crystal & space group & case & method & remark & substitutional energy [eV] \\
\hline
Zn7S6Te & P1 & P substituting for S (site 5 of 6), 1 in 12 & PBEsol & doubtful: it relaxed to a cell whose proportions differ from the given one's by over 8% & 1.93 \\
epsilon-Fe5Al8 & - & point defect Au_Al (12-fold site), 1 out of 16 & HSE06 & doubtful: it includes the strain energy of another functional's geometry & -0.24 \\
ordered Hf0.2Ti0.8Te2 & P-3m1, #164 & point defect Se_Te (site 5 of 5), 1 out of 30 & r²SCAN+rVV10 & - & -0.62 \\
Ti9In3O2 & P-3m1, #164 & point defect Nb_Ti (13-fold site), 1 out of 18 & r2SCAN & - & 0.22 \\
BaAg3In4 & P4/mmm, #123 & point defect Cs_Ba, 1 out of 4 & optPBE-vdW & - & 1.42 \\
Mg4Pd3In & P4/mmm, #123 & point defect Sn_Mg, 1 out of 16 & MACE-MPA-0 (machine-learned potential) & - & 0.37 \\
KV3O8 (potassium trivanadate) & P21/m, #11 & point defect Li_K, 1 out of 4 & HSE06 & - & 0.73 \\
CaMgGa2 & Fm-3m, #225 & point defect In_Mg, 1 out of 8 & SOGGA & - & 0.30 \\